When Ag2CaF8Ge [Cmmm, orthorhombic] is calculated with DFT-LDA (remark: doubtful: it includes the strain energy of another functional's geometry), the formation enthalpy is -2.45 eV/atom. When HfNb2AlC2 [P63/mmc] is calculated with DFT (PBEsol), the formation enthalpy is -0.73 eV/atom. We ran TM on intermetallic SrMg5In2 [Immm, orthorhombic] (remark: doubtful: it includes the strain energy of another functional's geometry) and found that its formation enthalpy is -0.14 eV/atom. We ran r2SCAN meta-GGA on iridium platinum nickel silicide (IrPtNi2Si4) [Pm, monoclinic] and found that its formation enthalpy is -0.60 eV/atom. When Cu4GeHg2S4Se4Si [P1, triclinic] is calculated with MACE-MPA-0 (machine-learned potential), the formation enthalpy is -0.31 eV/atom. We ran r2SCAN+D4 on Zn3SSe2 [I-4m2] (remark: doubtful: it includes the strain energy of another functional's geometry) and found that its formation enthalpy is -0.90 eV/atom. When Hf2NbSn4Ta3Zr2 [C2, monoclinic] is calculated with r2SCAN+D3(BJ)-ATM, the formation enthalpy is -0.38 eV/atom. We ran WC on intermetallic AuCu2NiSn2 [C2/m, monoclinic] (remark: doubtful: it includes the strain energy of another functional's geometry) and found that its formation enthalpy is -0.07 eV/atom. When intermetallic Sc5Ni4Zn [P4/mmm, tetragonal] is calculated with MACE-MPA-0 (machine-learned potential), the formation enthalpy is -0.48 eV/atom. When yttrium tin telluride (Y4SnTe4) [C2/m, monoclinic] is calculated with PET-MAD-S 1.6 (machine-learned potential), the formation enthalpy is -1.53 eV/atom. When scandium cobalt silicide (Sc3Co2Si4) [C2/m, monoclinic] is calculated with DFT-LDA (remark: doubtful: it includes the strain energy of another functional's geometry), the formation enthalpy is -0.91 eV/atom. We ran rMS-RPBEl on Zr2TiTe6 [C2/m] (remark: doubtful: it includes the strain energy of another functional's geometry) and found that its formation enthalpy is -0.84 eV/atom. We ran OFR2 on barium hafnium zirconium oxide (Ba2HfZr2O8) [C2/m, monoclinic] and found that its formation enthalpy is -3.42 eV/atom. We ran BLYP on Al2Ba2Ge2HgZn3 [C2, monoclinic] (remark: doubtful: it includes the strain energy of another functional's geometry) and found that its formation enthalpy is -0.49 eV/atom. We ran MS-B86bl on intermetallic Ru3Ir [Pmmn, orthorhombic] and found that its formation enthalpy is -0.06 eV/atom. When intermetallic NiAuSn4 [P21/c, monoclinic] is calculated with rev-vdW-DF2 (remark: doubtful: it includes the strain energy of another functional's geometry), the formation enthalpy is -0.14 eV/atom.